Compound	Space group	Functional	Result	measured
Nb5Au2Si	I4/mcm	DFT (PBE)	density ρ 10.56 g/cm^3; energy above the lowest-energy combination of other phases 44 meV atom⁻¹; cohesive energy per atom 5.99 eV atom⁻¹; total density of states (TDOS) at E_F 0.95 per eV per atom	-
TlLaF6	C2/m, No. 12	DFT (r2SCAN)	density ρ 7.30 g/cm^3; cohesive energy per atom 4.64 eV atom⁻¹	-
Zr3NbO8	I-42m, No. 121	DFT (r2SCAN)	density ρ 6.09 g/cm^3; energy above the lowest-energy combination of other phases 61 meV atom⁻¹; cohesive energy per atom 7.30 eV atom⁻¹	-
Sr2GdAlO5	Ima2	DFT (r2SCAN)	density ρ 5.92 g/cm^3; energy above the lowest-energy combination of other phases 6 meV atom⁻¹; cohesive energy per atom 6.15 eV atom⁻¹	-
arsenious oxide	P-3m1, No. 164	DFT (PBE)	density ρ 5.51 g/cm^3; energy above the lowest-energy combination of other phases 601 meV atom⁻¹; cohesive energy per atom 3.66 eV atom⁻¹	As2O3 (phase not stated): cohesive energy 4.16 eV per atom (heats of formation); As2O3 (phase not stated): density 3.865 g/cm³ (289 K, specific gravity 60/60 F)
In3GaP4	I-42m	DFT (r2SCAN)	density ρ 4.60 g/cm^3; energy above the lowest-energy combination of other phases 11 meV atom⁻¹; cohesive energy per atom 3.35 eV atom⁻¹	-
CsAu2Sb	P4/nmm, No. 129	r2SCAN+rVV10	density ρ 8.05 g/cm^3; energy above the lowest-energy combination of other phases 87 meV atom⁻¹; cohesive energy per atom 3.12 eV atom⁻¹	-
Ba4CrOsTc2O12	P4/mmm, No. 123	r2SCAN+U	density ρ 7.58 g/cm^3	-
La2IrI2	R-3m, No. 166	r2SCAN+D3	density ρ 6.95 g/cm^3; energy above the lowest-energy combination of other phases 57 meV atom⁻¹; total density of states (TDOS) at E_F 0.63 per eV per atom	-
La2Ti2O5Te2	I4/mmm	hybrid DFT (HSE06)	density ρ 5.47 g/cm^3; energy above the lowest-energy combination of other phases 108 meV atom⁻¹	-
LiLa2IrO6	P21/c	DFT (r2SCAN)	density ρ 7.72 g/cm^3; energy above the lowest-energy combination of other phases -38 meV atom⁻¹; cohesive energy per atom 5.94 eV atom⁻¹	-
FeBe	P4/mmm, No. 123	DFT (r2SCAN)	density ρ 5.62 g/cm^3; energy above the lowest-energy combination of other phases 78 meV atom⁻¹; cohesive energy per atom 4.33 eV atom⁻¹; total density of states (TDOS) at E_F 0.40 per eV per atom	-